DFT results

At the r2SCAN+rVV10 level, tetragonal Na2PdH2 [I4/mmm] shows a rigidity modulus of 21 GPa and an elastic modulus (E) of 51 GPa.

According to r²SCAN, hexagonal Nb2Co3Ga(10-10) [P63/mmc] has a surface energy σ of 2.54 J m-2.

At the HSE level, orthorhombic ZnAlAsSe [Pmn21] shows a net spin moment of 0.00 μ_B/atom.

At the Meep, on r2SCAN with the gap of HSE06 level, rhombohedral Lu2(CN2)3 [R32] shows a wire-grid ER (193 nm) of 26.0 dB and a transmittance of the wire-grid polarizer at 193 nm of 33 %.